DFT results

| Formula | System | Functional | Remark | Binding energy of H relative to an interstitial H 8.0 Å into the In0.5Ga0.5As, E_F at the VBM of In0.5Ga0.5As (positive = bound) [eV] | H trapping energy relative to the H interstitial 8.0 Å into In0.5Ga0.5As (positive = bound), E_F at the gap center of In0.5Ga0.5As [eV] | Energy gained by moving H from an interstitial site 8.0 Å into In0.5Ga0.5As to the bound site, E_F at the conduction-band edge of In0.5Ga0.5As [eV] |
|---|---|---|---|---|---|---|
| Ga DB (As_3 back-bonds) with added H near the Al2O3/In0.5Ga0.5As(110) interface | 1.1 Å into the In0.5Ga0.5As from interface 1, the upper (110) face of In0.5Ga0.5As against Al2O3 | DFT-HSE06 | one site in one model; a lower structure may be missing; not checked against measurements | 0.31 | 0.83 | 1.35 |